HSE06 on r²SCAN geometries predicts that an In atom (neighbours O at 2.05, 2.08, 2.16, 2.22 and 2.22 Å; nearest metal Zn at 2.97 Å; 2.37 Å from the defect) at an O vacancy (charge +2; the missing O was bonded to 1 In and 3 Zn; nearest metals Zn at 2.2 Å, Zn at 2.2 Å, Zn at 2.3 Å, In at 2.4 Å and Zn at 3.0 Å) in amorphous InGaZnO_x (In/Ga/Zn molar ratio 1/3/6) (remark: such values missed their lab check, which had only other elements; a learned potential made the glass; includes a lasting rearrangement of the glass) has a ¹¹⁵In quadrupolar coupling constant C_Q of -289 MHz and an electric field gradient asymmetry parameter of 0.49.

transition-state theory on rev-vdW-DF2//r²SCAN+rVV10 gives the reaction La-O-H* + AlMe3 → La-O-AlMe2* + CH4 (next cycle's ligand exchange; following O-H* + LaCp3 → O-La(C5H5)2* + CpH and then O-La(C5H5)2* + H2O → O-La(C5H5)(OH)* + CpH and then O-La(C5H5)(OH)* + H2O → O-La(OH)2* + CpH; the grafted La is bonded to two O and two OH of the surface) on (101)-oriented alpha-cristobalite SiO<sub>2</sub> with a silanol number of 4.9 OH/nm2 (all single silanols) (calculated in a cell of 1.63 square nanometers) (remark: r2SCAN+rVV10 missed its lab check on barriers; the starting surface has a lower form) a log10(k/s⁻¹) from the adsorbed state at 100 °C of 0.8, a log10(k/s⁻¹) from the adsorbed state at 200 °C of 3.5, a log10(k/s⁻¹) from the adsorbed state at 300 °C of 5.3 and a log10(k/s⁻¹) from the adsorbed state at 400 °C of 6.6.

HSE06+D3(BJ) predicts that a V_S–F pair near the amorphous HfO<sub>2</sub>/1L WS<sub>2</sub> heterointerface (1.5 Å from interface 1, on the WS<sub>2</sub> monolayer side) (remark: one site in one model; includes a wider rearrangement of the stack; its depth differs with its charge; this method missed its lab check) has a defect level (0/-2) above the valence band edge of monolayer WS<sub>2</sub> of 1.78 eV.

LAK on r²SCAN geometries predicts that an In atom (bonded to 6 O; 3.53 Å from the defect) at an O vacancy holding two H (charge 0; as two H on metals; the missing O was bonded to 2 Ga and 1 Zn; nearest metals Ga at 1.6 Å, Ga at 2.1 Å, Zn at 2.1 Å, Ga at 3.2 Å and In at 3.5 Å) in amorphous InGaZnO_x (In/Ga/Zn molar ratio 10/1/1) (remark: such values missed their lab check, which had only other elements; a learned potential made the glass; includes a lasting rearrangement of the glass; the sign means little, as η is near 1) has a ¹¹⁵In quadrupolar coupling constant C_Q of 219 MHz.

RPBE//rev-vdW-DF2 gives the reaction Ir(Me-amd)(CO)2* → Ir(CO)2* + Me-amd* on Ir(111) precovered with 1.9 Me-amd per nm² (1.61 nm² cell, Me-amd: N,N'-dimethylacetamidinate) (remark: DFT didn't follow the whole path; the reactant is unbound in this method, so this means little; the top lies below the separated reactants or products) a forward activation barrier from the adsorbed reactant of -0.06 eV.

harmonic transition-state theory on rev-vdW-DF2 gives the reaction Ti(N(CH3)2)2Cl2* + H* → Ti(N(CH3)2)Cl2* + HN(CH3)2* on Si-terminated C54-TiSi2(111) precovered with 13.9 H per nm² (1.36 nm² of surface per periodic cell) (remark: this method missed its lab check on clean surfaces' barriers; the surface itself rearranges; the layer rearranges into a higher form than its reference, and a lower one may exist; may include a further rebuilding of the surface; the barrier may be too low, as DFT didn't follow the whole path; DFT didn't follow the whole path; may be too fast, as any rise to the separated fragments isn't counted) a lg(k<sub>f</sub>/s⁻¹) at 200 °C, site-normalised, unit coverages of -3.8, a lg(k<sub>f</sub>/s⁻¹) at 300 °C, site-normalised, unit coverages of -1.1 and a lg(k<sub>f</sub>/s⁻¹) at 400 °C, site-normalised, unit coverages of 0.8.

harmonic transition-state theory on optB88-vdW//rev-vdW-DF2 predicts that H transfer from adsorbed CH<sub>3</sub>CH(CH<sub>3</sub>)NH to the Ni/Si-terminated NiSi(010) surface (unit cell with b < a < c) to give CH<sub>3</sub>CH(CH<sub>3</sub>)N* and H* (remark: the same calculation in rev-vdW-DF2 missed its lab check on barriers) has a log10(k<sub>1</sub>/s⁻¹), forward step, T = 200 °C of 3.9, a log10(k<sub>1</sub>/s⁻¹), forward step, T = 300 °C of 5.5, a log10(k<sub>1</sub>/s⁻¹), forward step, T = 400 °C of 6.7 and a common logarithm of the rate constant of the back reaction in s⁻¹ per site, at 300 °C and unit coverages of 2.1.

a mean-field microkinetic model on r²SCAN+rVV10//rev-vdW-DF2 (worse than guessing on published processes) predicts that two-step (AB) thermal ALD of W on single-crystal W(110), A = WF<sub>6</sub>, B = NH<sub>3</sub> (doses: 10 Pa for 2 s then 100 Pa for 10 s, with 5 s purges) (remark: this model missed its lab check; saturation is unsure, as dense layers rebuild the surface; no growth of W; that may be false, as this functional puts deposition too far uphill) has a net growth per cycle (GPC) of W at 100 °C of 0.00 atoms/nm², a net growth per cycle (GPC) of W at 200 °C of 0.00 atoms/nm², a net growth per cycle (GPC) of W at 300 °C of 0.00 atoms/nm² and a net growth per cycle (GPC) of W at 400 °C of 0.012 atoms/nm².

harmonic transition-state theory on optB88-vdW//rev-vdW-DF2 gives HCOOH(a) → HCO(a) + OH(a) on Rh(111) precovered with 3.0 × 10¹⁴ PF<sub>3</sub>/cm² (1.01 nm² of surface per periodic cell) (remark: the same calculation in rev-vdW-DF2 missed its lab check on clean surfaces' barriers; the barrier may be too high, as the path starts above the reactants' lowest state) a log10(k<sub>1</sub>/s⁻¹), forward step, T = 200 °C of 6.3, a log10(k<sub>1</sub>/s⁻¹), forward step, T = 300 °C of 7.3, a log10(k<sub>1</sub>/s⁻¹), forward step, T = 400 °C of 8.0 and a common logarithm of the rate constant of the back reaction in s⁻¹ per site, at 300 °C and unit coverages of 7.7.

RPBE ΔSCF on r²SCAN+rVV10 geometries gives a Cl atom (bonded to 3 Ta of the surface) of reacted SiMe3Cl (split into C3H9Si (on Ta) and Cl (on Ta)) on adsorbate-free Ta (110) facet (surface coverage 0.81 nm⁻²) (remark: its lab check passed, but had no case like this; other products may be lower) an E<sub>B</sub>(Cl 2p3/2) (E<sub>F</sub> = 0, calibrated to one experimental line) of 199.81 eV.

ωB97M-V//r²SCAN+rVV10 gives the reaction O-H* + SiCl4 → O-SiCl3* + HCl (first ligand exchange) on Ge(100)-(2×1), with one OH and one H on each dimer, and every OH on the same side of the row (1.28 nm² cell) (remark: not checked against measurements) an adsorption energy of the reactant before it reacts (negative values mean binding) of -0.59 eV, an E<sub>rxn</sub> (separated products vs. separated reactants) of -0.71 eV, a ΔE<sub>rxn</sub> from the separated reactants to the adsorbed products, prior to desorption of -1.08 eV and a ΔE<sub>des</sub> of the gaseous product of 0.37 eV.

rev-vdW-DF2//r²SCAN+rVV10 gives the reaction N (adatom) + Si (top layer) → N (top layer) + Si (adatom) (an adatom's exchange into the top layer) on adsorbate-free Si<sub>0.75</sub>Ge<sub>0.25</sub>(001)-(2×1) with its in-plane lattice constrained to that of Si (−1.0%) (cell cross-section 2.36 nm² parallel to the surface) (remark: not checked against measurements; may be too high, as neighbouring dimers tilt alike at a saddle; one random arrangement of the alloy) an activation energy E<sub>a</sub> of 0.69 eV and a reverse reaction barrier measured from an intermediate of 0.26 eV.

r2SCAN gives tetragonal (P42/nmc) Hf0.5Zr0.5O2 with Ge on 6.25% of the cation sites and Ti on 6.25% of the cation sites (stress-free, one quasi-random Hf14Zr14Ge2Ti2O64 cell) (remark: the same calculation in r2SCAN+rVV10 missed its lab check) an energy above the polar orthorhombic phase (Pca2_1) of 0.4 meV per formula unit.

r2SCAN predicts that an Os-on-Ru substitution (Os<sub>Ru</sub>) in Ru-Ti compound RuTi in Pm-3m has an Os Bader charge of -1.82 e, a magnetic moment on the Os atom of 0 μ_B, a defect relaxation volume of 0.5 Å³, a closest Os-Ti contact of 2.66 Å and a closest Os-Ru contact of 3.07 Å.

RPBE on rescaled r²SCAN geometries predicts that nitrogen trapped by the molybdenum vacancy in molybdenum silicide Mo<sub>3</sub>Si in Pm-3n (N coordinated by 1 Si and 3 Mo, vacancy formation energy included, N referenced to N<sub>2</sub> gas and removed Mo to elemental Mo) (remark: not checked against measurements) has an E<sub>sol</sub> (no ZPE) of 3.03 eV and a heat of solution with the ZPE correction calculated in r2SCAN of 3.04 eV.

RPBE//rev-vdW-DF2 predicts that CHOH* → COH* + H* on Hf/N-terminated HfN(100) (remark: not checked against measurements) has a reaction energy with each species adsorbed separately of 0.50 eV.

r2SCAN gives Sn segregating to the (21-31) twin boundary of hexagonal close-packed Ru (on the Ru site under the strongest compression, 1 solute/0.93 nm²) (remark: this method missed its lab check) an energy of the segregated solute minus that of the solute on a substitutional site in bulk Ru of 0.10 eV.

PBEsol ΔSCF on r²SCAN+rVV10 geometries gives an F atom (in C5HF6O2; bonded to C; one of 6 alike) of reacted hexafluoroacetylacetone (enol) (split into C5HF6O2 (on Mg) and H (on O)) on clean MgO(100) slab (surface coverage 0.71 nm⁻²) (remark: not checked against measurements; other products may be lower) a F 1s chemical shift relative to F bonded to C in gas-phase Hhfac, mean over 6 alike atoms of -1.51 eV.

rev-vdW-DF2 predicts that RuCl(CO)<sub>3</sub>* → Ru(CO)<sub>3</sub>* + Cl* on Al/Ru-terminated RuAl(110) (remark: this method puts whole depositions too far uphill) has a reaction energy with each species adsorbed separately of 0.15 eV.

r²SCAN ΔSCF on r²SCAN+rVV10 geometries predicts that a surface Ta atom (bonded to 5 N, and to C of the adsorbate; 0.5 Å below the adsorbate-free surface's top heavy atom; one of 2 alike) beside intact adsorbed C2H4 on distorted, bare (100) slab of cubic TaN (surface coverage 0.65 nm⁻²) (remark: its lab check passed, but had no case like this; the thin slab distorts; the surface is metastable, as it has a lower form; the slab is probably too thin, so it may be 0.4 eV off) has a Ta 4f7/2 chemical shift referenced to the substrate's own Ta 4f7/2 line of -0.36 eV, a Ta 4f7/2 BE shift from the substrate line (initial-state part only) of -0.48 eV and a relaxation contribution to the Ta 4f7/2 chemical shift with respect to the substrate peak of 0.12 eV.

ωB97M-V/C-PCM//B3LYP-D4 predicts that the cleavage of the Si–Si bond in the Si cluster model Si(SiH<sub>3</sub>)F<sub>2</sub>-SiH<sub>3</sub> by aqueous F⁻ (no further explicit waters, etchant at 1 mol/L, associative path) (remark: this method missed its lab check; with so few waters the separated reactants lie too high, so the etchant seems too reactive) has a Gibbs free energy of the reactant complex relative to the separated reactants at 25 °C of 16.4 kJ/mol, a Gibbs energy of the addition intermediate at 25 °C measured from the isolated reactants of -94.5 kJ/mol and a product-complex free energy at 25 °C, referenced to the free reactants of -31.3 kJ/mol.

DD-PBE0 on HSE06 geometries gives a Hf–Ge defect pair (Hf<sub>Al</sub>–Ge<sub>Al</sub>) in wurtzite AlN in P6<sub>3</sub>mc (charge -1, spin 1/2, about Cs symmetry, nucleus: Al with 4 N at 1.88 to 1.90 Å, 5.3 Å from the atom with the most spin, mean of 2 alike) an aluminum-27 nuclear quadrupole coupling eQV_zz/h of 1.55 MHz and a N↑ − N↓ in the atom's Voronoi cell of 0.003 electrons.

PBEsol ΔSCF on HSE06 geometries gives a Si atom (bonded to 2 H at 1.48 to 1.50 Å and 2 Si at 2.33 to 2.34 Å; bonded to the added H; 0.1 Å into the Si from the interface) at interstitial H (charge -1; 1.3 Å into the amorphous SiO2 from the interface) in a stack of SiO<sub>2</sub> layer on the (110) surface of silicon (remark: atoms' shifts narrowly missed their lab check; one small model of the interface; the frozen core made Si's shifts 12% too large in test molecules) a Si 2p binding energy shift with respect to the same atom without the defect of -0.44 eV, a Si 2p initial-state shift referenced to the same atom without the defect of -0.65 eV and a core-hole screening contribution to the Si 2p shift with respect to the same atom in the absence of the defect of 0.21 eV.

r2SCAN predicts that Sb_i in amorphous W<sub>39</sub>Si<sub>23</sub>N<sub>38</sub> (atom relaxed after insertion at the largest voids, unweighted mean over sites) (remark: this method missed its lab check; a learned potential made the glass; the glass settled further at some sites; single hops understate the barrier to diffusion) has a min E<sub>m</sub> (single hop) of 2.19 eV and a transition-state solution energy for the easiest hop, relative to bulk antimony of 3.69 eV.

harmonic transition-state theory on optB88-vdW//rev-vdW-DF2 predicts that the reaction Sc(N(CH3)2)3* → Sc(CH3NCH2)(N(CH3)2)2* + H* on Al/Sc-terminated Al3Sc(111) precovered with 10.3 H per nm² (2.03 nm² of surface per periodic cell) (remark: the same calculation in rev-vdW-DF2 missed its lab check on clean surfaces' barriers; the surface itself rearranges; may be too fast, as any rise to the separated fragments isn't counted) has a log10(k<sub>1</sub>/s⁻¹), forward step, T = 200 °C of 1.7, a log10(k<sub>1</sub>/s⁻¹), forward step, T = 300 °C of 3.6 and a log10(k<sub>1</sub>/s⁻¹), forward step, T = 400 °C of 5.0.

r2SCAN gives a Fe–B defect pair (Fe<sub>Ga</sub>–B<sub>Ga</sub>) in wurtzite GaN in P6<sub>3</sub>mc (charge 0, C1 symmetry, local vibrational mode: the 7th highest of 7, in a phonon gap) (remark: its lab check passed, but had no case like this) a harmonic wavenumber ν̃ of 449 cm-1 and a harmonic LVM frequency for ¹⁰B instead of ¹¹B at the defect B site of 453 cm-1.

HSE06 predicts that Ni on Ga's site in Ga3AlP4 in P-43m (an ordered alloy) (remark: this method missed its lab check on levels) has an E<sub>ZPL</sub> (hole capture, initial charge -2) of 1.66 eV, a relaxation energy E<sub>rel</sub> (hole capture, initial charge -2) of 0.16 eV, a mean phonon energy E<sub>ph</sub> for capture of a hole by the -2 charge state of 30 meV, a lower-bound Huang-Rhys factor for capture of a hole by the defect with charge -2 of 5.4, a classical barrier for nonradiative hole capture in charge state -2 of 3.43 eV and a peak emission energy E<sub>em</sub> for hole capture at charge -2 (if radiative) of 1.50 eV.

HSE06 gives C on O's site next to Y on Hf's site in monoclinic HfO2 in P21/c (charge 0, spin 1/2, on the O site with 3 Hf at a mean 2.08 Å, about C1 symmetry, nucleus: O with 3 Hf at 2.04 to 2.13 Å, 2.71 Å from the atom with the most spin) an isotropic hyperfine parameter a for ¹⁷O of -9.46 MHz, a ¹⁷O dipolar hyperfine coupling T (A∥ = a<sub>iso</sub> + 2T) of -4.30 MHz, a N↑ − N↓ in the atom's Voronoi cell of 0.033 electrons, a local s-channel spin population (PAW-sphere projection) of 0.001 electrons and a p-orbital spin population in the atom's PAW sphere of 0.020 electrons.

HSE06 predicts that the Ni interstitial (Ni<sub>i</sub>) in alpha-As<sub>2</sub>Te<sub>3</sub> in C2/m (remark: a lower state may be missing; this method missed its lab check on levels) has a 0–0 transition energy for electron capture starting from charge state +1 of 0.52 eV.

RPBE predicts that the Fe-Al compound FeAl in Pm-3m (shear plane (112), shear direction [-1-11], remaining stresses zero) (remark: not checked against measurements; in r2SCAN an instability sets in before the peak) has a γ<sub>eng</sub> at τ<sub>peak</sub> of 21 %.

r2SCAN predicts that tantalum substituted for silicon at the Σ11 (113)[1-10] symmetrical tilt grain boundary in fluorite-structured NiSi<sub>2</sub> (solute in place of a boundary-plane Si atom, 1 per 0.72 nm²) (remark: not checked against measurements) has a segregation energy from its most stable form, off the lattice sites beside an empty Si site, in bulk NiSi2 (negative if bound) of -1.58 eV.

r²SCAN+rVV10 predicts that the band of the Ti-Cl stretch of Cl bonded to Ti (mixed with the Ti-Cl stretch of Cl bonded to Ga and Ti; Zn-O stretch of OH bonded to two Zn; the lower in wavenumber of 2 such; one mode per cell) at the reacting site after the step O-H* + TiCl4 → O-TiCl3* + HCl on a-InGaZnO<sub>4</sub> with 6.9 surface OH sites per nm² (cell covering 1.2 square nanometres) (remark: one small patch, and a learned potential made the glass; the product may have lower forms) has a mean internuclear distance r of the bonds taking part in the stretch of 2.305 Å and a k<sub>∥</sub> (Cartesian, interatomic, along the bond) of 7.8 eV/Å².